Calculated properties

Q: What does hybrid DFT (HSE06) give for a N_{O}-N_{O} pair in A-type La₂O₃ (charge +3, spin 1/2, on the O site with 4 La at a mean 2.39 Å and the O site with 4 La at a mean 2.39 Å, about Ci symmetry, nucleus: La with 6 O at 2.34 to 2.64 Å and 1 N at 2.99 Å, 2.99 Å from the atom with the most spin, mean of 2 alike) (remark: the isotropic part lacks core polarization)?
A: The ¹³⁹La isotropic hyperfine coupling constant is -3.43 MHz and the lanthanum-139 axial hyperfine parameter b (with A∥ = a + 2b) is -0.24 MHz.